| Crystal | Space group | Theory | Result |
|---|---|---|---|
| Ni3Y4C5 | C2/m | r²SCAN | elastic constant (C11) 241 GPa; elastic constant (C12) 48.3 GPa; elastic constant (C13) 113 GPa; elastic constant (C22) 238 GPa; elastic constant (C23) 52.6 GPa; elastic constant (C33) 170 GPa |
| V3GaO8 | Cm | r2SCAN+U | elastic constant (C44) 51.6 GPa; elastic constant (C55) 65.7 GPa; elastic constant (C66) 56.6 GPa; elastic constant (C15) 1.6 GPa; elastic constant (C25) -10.1 GPa; elastic constant (C35) 3.7 GPa |
| Sn2Pd4Sr | I4/mcm | r²SCAN | elastic constant (C11) 143 GPa; elastic constant (C12) 79.9 GPa; elastic constant (C13) 93.9 GPa; elastic constant (C33) 174 GPa; elastic constant (C44) 21.8 GPa; elastic constant (C66) 15.2 GPa |
| C7H9LiO9S | P-1 | r2SCAN+rVV10 | elastic constant (C24) 3.2 GPa; elastic constant (C25) -4.1 GPa; elastic constant (C26) -11.1 GPa; elastic constant (C34) 12.7 GPa; elastic constant (C35) -15.9 GPa; elastic constant (C36) -7.9 GPa |
| CuSbSe2 | Pm | r2SCAN+rVV10 | elastic constant (C46) 10.9 GPa |
| AlMnF5 | Cmcm | r2SCAN+U | elastic constant (C44) 67.0 GPa; elastic constant (C55) 38.9 GPa; elastic constant (C66) 29.9 GPa |
| NiP2O6 | C2/c | r2SCAN+U | elastic constant (C44) 74.3 GPa; elastic constant (C55) 46.8 GPa; elastic constant (C66) 50.0 GPa; elastic constant (C15) 3.7 GPa; elastic constant (C25) -4.5 GPa; elastic constant (C35) 1.8 GPa |
| Zn3PtNb2 | P63/mmc | r²SCAN | elastic constant (C11) 294 GPa; elastic constant (C12) 118 GPa; elastic constant (C13) 130 GPa; elastic constant (C33) 300 GPa; elastic constant (C44) 95.3 GPa |